| Crystal | Symmetry | System | Functional | Remark | Result |
|---|---|---|---|---|---|
| Cu8In (1 0 0) surface | I4/mmm, #139 | film 15.5 angstroms in thickness | HSE03 | doubtful | D(E) averaged from about 0.2 eV below to about 0.2 eV above EF 0.278 states/eV per atom |
| IrPdSi2 (1 1 0) surface | P2_1/m, #11 | film 8.8 angstroms in thickness | DFT-PBEsol | - | D(E) averaged from about 0.2 eV below to about 0.2 eV above EF 0.452 states/eV per atom |
| URuB4 (0 1 0) surface | Cmmm, #65 | film 9.3 angstroms in thickness | HISS | - | D(E) averaged from about 0.2 eV below to about 0.2 eV above EF 0.207 states/eV per atom |
| SrIr4Ga2Ge4 | I-42m | (001) surface, 13.4 Å film | HISS | - | D(E) averaged from about 0.2 eV below to about 0.2 eV above EF 0.266 states/eV per atom |
| PdAuSb2 | P-3m1, #164 | - | WC | - | D(E) averaged from about 0.2 eV below to about 0.2 eV above EF 0.423 states/eV per atom; average Fermi velocity 7.404 10⁵ m/s |
| Y3ScIn4 | P4/mmm, #123 | - | AM05 | - | D(E) averaged from about 0.2 eV below to about 0.2 eV above EF 0.566 states/eV per atom |
| BaMnRhP2 (1 0 0) surface | I-4m2, #119 | film 7.8 angstroms in thickness | DFT-PBEsol | - | D(E) averaged from about 0.2 eV below to about 0.2 eV above EF 0.583 states/eV per atom; spin polarisation near the Fermi level -39.14 %; max. atomic spin moment ms 2.748 μB |
| TaWCo4 (10-10) surface | P-3m1, #164 | film 8.1 angstroms in thickness | DFT-PBEsol | - | D(E) averaged from about 0.2 eV below to about 0.2 eV above EF 1.400 states/eV per atom |
| LaAu2ZnAl2 (11-20) surface | P-3m1, #164 | film 4.4 angstroms in thickness | r2SCAN+SOC | - | D(E) averaged from about 0.2 eV below to about 0.2 eV above EF 0.619 states/eV per atom |
| NbRh8 | I4/mmm | - | DFT-PBEsol | - | D(E) averaged from about 0.2 eV below to about 0.2 eV above EF 1.122 states/eV per atom |
| RuPtNi2Al2 | P4mm, #99 | - | DFT-PBEsol | - | D(E) averaged from about 0.2 eV below to about 0.2 eV above EF 0.859 states/eV per atom; Hill shear modulus 75.24 GPa; Young's modulus E in the Hill approximation 201.8 GPa; elastic constant C11 306.4 GPa; elastic constant C12 143.2 GPa; elastic constant C13 199.5 GPa |
| Sr4Mg3Ag (1 1 0) surface | P4/mmm, #123 | film 14.3 angstroms in thickness | vdW-DF3-opt2 | - | D(E) averaged from about 0.2 eV below to about 0.2 eV above EF 0.890 states/eV per atom |
| Fe2Te | P-3m1, #164 | isolated sheet, 2 ML | r2SCAN+rVV10 | - | D(E) averaged from about 0.2 eV below to about 0.2 eV above EF 0.423 states/eV per atom; spin polarisation near the Fermi level -26.67 %; max. atomic spin moment ms 2.976 μB |
| Ni3Ge2 | R-3m | (0001) surface, 6.1 Å film | HISS | - | D(E) averaged from about 0.2 eV below to about 0.2 eV above EF 0.522 states/eV per atom |
| Sc8PdCu2 (1 1 0) surface | C2/m, #12 | film 8.9 angstroms in thickness | DFT-HSE06 | - | D(E) averaged from about 0.2 eV below to about 0.2 eV above EF 0.831 states/eV per atom |
| Sr2MgIn2 (1 0 0) surface | P4/mbm, #127 | film 7.9 angstroms in thickness | DFT-HSE06 | - | D(E) averaged from about 0.2 eV below to about 0.2 eV above EF 0.616 states/eV per atom |